Task: estimate the PBEsol on r2SCAN geometries result for arsenic on the platinum sublattice at the γ$_{us}$ configuration for (111) slip by 1/6[11-2] in cubic Pt in Fm-3m, No. 225 (remark: not checked against measurements).
Answer: E$_{seg}$ at the site nearest the fault plane, negative for binding -0.136 eV

Task: estimate the r2SCAN (VASP) result for Zr on Au's site at the coherent twin boundary on (111) in Au in Fm-3m (remark: not checked against measurements).
Answer: E$_{seg}$ at the site nearest the fault plane, negative for binding 0.041 eV and segregation energy at the lowest-energy site near the fault (negative = bound) -0.007 eV

Q: What does BEEF-vdW on rescaled rev-vdW-DF2 geometries give for the As_Al defect in the topmost plane of the Al-terminated (100) surface of NiAl (remark: the same calculation in rev-vdW-DF2 missed its lab check on pure metals; metastable, as the impurity lies lower away from the site; reference state: run without spin, though it may be magnetic)?
A: The ΔE$_{seg}$ (this site minus the equivalent site at 5.7 Å depth) is -1.89 eV.

Q: What does r2SCAN+rVV10 on rescaled rev-vdW-DF2 geometries give for the Ti$_5$Si$_3$(0001) slab with one Ga atom substituted at the Ti site 1.1 Å below its Si/Ti-terminated surface (remark: the same calculation in rev-vdW-DF2 missed its lab check on pure metals; the slab may have a lower magnetic state; reference state: run without spin, though it may be magnetic)?
A: The ΔE$_{seg}$ (this site minus the equivalent site at 3.8 Å depth) is 0.00 eV.

Task: estimate the r2SCAN (VASP) result for S substituting for Ru at an intrinsic stacking fault (ISF) on (111) in cubic Ru in Fm-3m, No. 225 (remark: not checked against measurements; the reference site may not be converged; a lower structure may be missing).
Answer: E$_{seg}$ at the site nearest the fault plane, negative for binding 0.535 eV and segregation energy at the lowest-energy site near the fault (negative = bound) 0.003 eV

Task: estimate the BEEF-vdW on rescaled rev-vdW-DF2 geometries result for the CoSi(100) slab with one H atom substituted at the Co site 0.9 Å below its Co/Si-terminated surface (H at the side of the vacancy, vacancy formation included) (remark: the same calculation in rev-vdW-DF2 missed its lab check on pure metals).
Answer: ΔE$_{seg}$ (this site minus the equivalent site at 4.3 Å depth) -0.87 eV

Q: What does HSE06 on r2SCAN geometries (VASP) give for Li interstitial at the (111) intrinsic stacking fault in cubic AlSb (aluminum antimonide) in F-43m, No. 216 (defect charge of +1) (remark: not checked against measurements; uncertain by about 0.005 eV from the potential step across the fault)?
A: The minimum segregation energy over sites in the planar fault, for the side of the polar fault on which the defect has the lower energy, negative if bound to the fault is -0.012 eV.

Q: What does PBEsol on r2SCAN geometries give for O_C at the (111) CTB in cubic C in Fd-3m, No. 227 (defect charge of 0) (remark: not checked against measurements)?
A: The E$_{seg}$ at the site nearest the fault plane, negative for binding is -0.021 eV and the segregation energy at the lowest-energy site near the fault (negative = bound) is -0.194 eV.